Computed values

tetragonal Mg1 O6 Sr2 W1 in I4/m, tetragonal, gap: own, wavelength: 532, thickness: 500 by r2SCAN with independent particles and HSE06's gap, where absorption reaches 1 per μm -> optical absorption edge taken at α = 1 μm⁻¹ 4.80 eV
SrCaSi in Pnma by an independent-particle absorption spectrum (r2SCAN, shifted to HSE06's gap) -> optical absorption edge taken at α = 1 μm⁻¹ 0.85 eV, independent-particle birefringence Δn in the long-wavelength limit 0.019, polarization anisotropy of the absorption onset 0.76 eV, index of refraction n(λ → ∞) at the independent-particle level 3.52, independent-particle electronic dielectric constant 12.36, theoretical maximum solar cell efficiency for a film 50 nm thick 14.3 %
trigonal ordered InSe0.5S0.5 in P3m1, trigonal by r2SCAN with independent particles and HSE06's gap, where absorption reaches 1 per μm (remark: by direct transitions alone, 1.04 eV above the indirect gap) -> optical absorption edge taken at α = 1 μm⁻¹ 2.05 eV
monoclinic O6 Sc1 V2 in Cm, monoclinic by r2SCAN+U with independent particles and r2SCAN+U's gap, where absorption reaches 1 per μm -> optical absorption edge taken at α = 1 μm⁻¹ 1.01 eV
monoclinic Cu2 Fe1 Na3 O6 in C2/m, monoclinic by r2SCAN+U with independent particles and r2SCAN+U's gap, where absorption reaches 1 per μm (remark: by direct transitions alone, 0.22 eV above the indirect gap) -> optical absorption edge taken at α = 1 μm⁻¹ 0.32 eV
In3GaO6 in R3 by r2SCAN+rVV10 with independent particles and HSE06's gap, where absorption reaches 1 per μm (remark: by direct transitions alone, 0.34 eV above the indirect gap) -> optical absorption edge taken at α = 1 μm⁻¹ 3.41 eV
monoclinic O6 Th1 Ti2 in C2/c, monoclinic, gap: HSE06, wavelength: 589, thickness: 500 by r2SCAN with independent particles and HSE06's gap, where absorption reaches 1 per μm (remark: by direct transitions alone, 0.15 eV above the indirect gap) -> optical absorption edge taken at α = 1 μm⁻¹ 5.12 eV
triclinic Ag1 Fe2 Mo3 O12 in P-1, triclinic by r2SCAN+U with independent particles and r2SCAN+U's gap, where absorption reaches 1 per μm -> optical absorption edge taken at α = 1 μm⁻¹ 0.81 eV
monoclinic Cu2GeS3, gap: own, wavelength: 589, thickness: 500 by r2SCAN with independent particles and r2SCANh's gap, where absorption reaches 1 per μm -> optical absorption edge taken at α = 1 μm⁻¹ 1.23 eV
trigonal B1 Br1 O3 Pb2 in P321, trigonal by r2SCAN with independent particles and HSE06's gap, where absorption reaches 1 per μm (remark: by direct transitions alone, 0.12 eV above the indirect gap) -> optical absorption edge taken at α = 1 μm⁻¹ 4.41 eV
hexagonal Ge1 N1 Na1 in P6_3mc, hexagonal, gap: own, wavelength: 589, thickness: 500 by r2SCAN+rVV10 with independent particles and r2SCAN+rVV10's gap, where absorption reaches 1 per μm (remark: by direct transitions alone, 0.40 eV above the indirect gap) -> optical absorption edge taken at α = 1 μm⁻¹ 2.56 eV
tetragonal ordered Mg0.2Cd0.8Te in I-4, tetragonal by r2SCAN with independent particles and G0W0's gap, where absorption reaches 1 per μm -> optical absorption edge taken at α = 1 μm⁻¹ 2.26 eV
rhombohedral As2 Ba1 Ca2 O8 in R-3, rhombohedral, gap: HSE06, wavelength: 589, thickness: 500 by r2SCAN with independent particles and HSE06's gap, where absorption reaches 1 per μm (remark: by direct transitions alone, 0.15 eV above the indirect gap) -> optical absorption edge taken at α = 1 μm⁻¹ 6.17 eV
1:2 ordered perovskite Ba3MgTa2O9, gap: HSE06, wavelength: 589, thickness: 500 by r2SCAN with independent particles and HSE06's gap, where absorption reaches 1 per μm (remark: by direct transitions alone, 0.34 eV above the indirect gap) -> optical absorption edge taken at α = 1 μm⁻¹ 5.25 eV
tetragonal Ag2 Ge1 Te4 Zn1 in I-4, tetragonal, gap: own, wavelength: 589, thickness: 500 by r2SCAN with independent particles and r2SCANh's gap, where absorption reaches 1 per μm -> optical absorption edge taken at α = 1 μm⁻¹ 1.10 eV
tetragonal ordered ZnSe0.2S0.8 in I-4, tetragonal by r2SCAN with independent particles and HSE06's gap, where absorption reaches 1 per μm -> optical absorption edge taken at α = 1 μm⁻¹ 3.27 eV
orthorhombic Al8 O14 Si1 in Pmc2_1, orthorhombic by r2SCAN with independent particles and HSE06's gap, where absorption reaches 1 per μm (remark: 1.33 eV above the gap) -> optical absorption edge taken at α = 1 μm⁻¹ 6.45 eV
tetragonal In2 Se4 Te1 in I4/m, tetragonal by r2SCAN with independent particles and HSE06's gap, where absorption reaches 1 per μm (remark: by direct transitions alone, 0.16 eV above the indirect gap) -> optical absorption edge taken at α = 1 μm⁻¹ 2.21 eV
phenacite-type Zn2GeO4 by r2SCAN with independent particles and HSE06's gap, where absorption reaches 1 per μm -> optical absorption edge taken at α = 1 μm⁻¹ 4.11 eV
tetragonal ordered Mg0.2Zn0.8Te in I-4, tetragonal, gap: own, wavelength: 1550, thickness: 500 by r2SCAN with independent particles and HSEsol's gap, where absorption reaches 1 per μm -> optical absorption edge taken at α = 1 μm⁻¹ 2.45 eV
orthorhombic Ba1 Ge2 O5 in Pbam, orthorhombic by r2SCAN with independent particles and HSE06's gap, where absorption reaches 1 per μm (remark: by direct transitions alone, 0.74 eV above the indirect gap) -> optical absorption edge taken at α = 1 μm⁻¹ 3.70 eV
α-Ga2O3 in R-3c, rhombohedral, gap: G0W0, wavelength: 193, thickness: 500 by r2SCAN with independent particles and G0W0's gap, where absorption reaches 1 per μm (remark: by direct transitions alone, 0.27 eV above the indirect gap) -> optical absorption edge taken at α = 1 μm⁻¹ 5.49 eV
rhombohedral As1 Ga1 S1 Zn1 in R3m, rhombohedral, gap: own, wavelength: 589, thickness: 500 by r2SCAN with independent particles and r2SCANh's gap, where absorption reaches 1 per μm -> optical absorption edge taken at α = 1 μm⁻¹ 2.16 eV
triclinic Bi2 Ca3 La2 O12 Sr1 in P1, triclinic, gap: own, wavelength: 589, thickness: 500 by r2SCAN with independent particles and r2SCANh's gap, where absorption reaches 1 per μm (remark: by direct transitions alone, 0.25 eV above the indirect gap) -> optical absorption edge taken at α = 1 μm⁻¹ 4.15 eV
AgIn2SbTe2 in I-4m2 by r2SCAN with independent particles and HSE06's gap, where absorption reaches 1 per μm -> optical absorption edge taken at α = 1 μm⁻¹ 0.70 eV